DFT results

According to r²SCAN+rVV10, the etch step (*Ge)(*GeH)(*Si)SiH + Cl2(g) → (*Ge)(*GeH)SiHCl + *SiCl (Cl2 breaking the Si-Si back bond) on Si0.5Ge0.5(100)-(2×1):H (one H per dimer atom) (reacting Si initially bonded to H (1.49 Å), Si (2.36 Å), Ge (2.40 Å) and Ge (2.45 Å), breaking the 2.36 Å bond, cell area 1.22 nm²) (remark: its k-points omit Γ, so the gap may be too wide; one random arrangement of the alloy) has a slab HOMO energy vs. vacuum before the reaction step of -5.06 eV, a lowest unoccupied level of the slab relative to the vacuum level before reaction of -3.38 eV, a highest occupied orbital energy ε_HOMO of the slab relative to E_vac (post-step, any volatile product removed) of -5.38 eV and a lowest unoccupied energy level of the slab relative to vacuum after the reaction step and removal of any gaseous product of -3.66 eV.

At the r²SCAN+rVV10 level, the etch step (*N)2SiF2 + HCl(g) + H2O(g) → (*N)SiClF2 + *NH + H2O(g) (HCl breaking the Si-N back bond, with H2O as the proton's relay; once the site has reacted with 1 HF; the site also has a dative bond to *NH2) on β-Si3N4(0001) with 6.0 NH2 and 6.0 NH per nm² (1.50 nm² cell) shows a slab HOMO energy vs. vacuum before the reaction step of -4.59 eV, a lowest unoccupied level of the slab relative to the vacuum level before reaction of -0.72 eV, a highest occupied orbital energy ε_HOMO of the slab relative to E_vac (post-step, any volatile product removed) of -5.19 eV and a lowest unoccupied energy level of the slab relative to vacuum after the reaction step and removal of any gaseous product of -0.98 eV.

According to r²SCAN+rVV10, the etch step (*Ge)(*GeH)2Ge(OH) + H2O(g) + H2O(g) → (*GeH)2Ge(OH)2 + *GeH + H2O(g) (H2O breaking the Ge-Ge back bond, with a second H2O as the proton's relay) on Ge(110), with one H on each top Ge atom (1.36 nm² cell) (remark: its k-points omit Γ, so the gap may be too wide) has a slab HOMO energy vs. vacuum before the reaction step of -5.12 eV, a lowest unoccupied level of the slab relative to the vacuum level before reaction of -3.00 eV, a highest occupied orbital energy ε_HOMO of the slab relative to E_vac (post-step, any volatile product removed) of -5.25 eV and a lowest unoccupied energy level of the slab relative to vacuum after the reaction step and removal of any gaseous product of -3.11 eV.

At the r²SCAN+rVV10 level, the etch step (*O)Si(OH)3 + H2O(g) + H2O(g) → *OH + H2O(g) + Si(OH)4(g) (H2O breaking the last Si-O back bond, with a second H2O as the proton's relay; once the site has reacted with 2 H2O) on amorphous SiO2 with a free OH density of 1.4 nm⁻² (at the Si atom initially coordinated to four O atoms at 1.62, 1.63, 1.63 and 1.64 Å, breaking the 1.64 Å bond, 1.45 nm² supercell) (remark: one patch of a glass that a learned potential made; one site of one small amorphous model; the surface is metastable, as it has a lower form) shows a slab HOMO energy vs. vacuum before the reaction step of -8.06 eV, a lowest unoccupied level of the slab relative to the vacuum level before reaction of -2.15 eV, a highest occupied orbital energy ε_HOMO of the slab relative to E_vac (post-step, any volatile product removed) of -8.02 eV and a lowest unoccupied energy level of the slab relative to vacuum after the reaction step and removal of any gaseous product of -2.01 eV.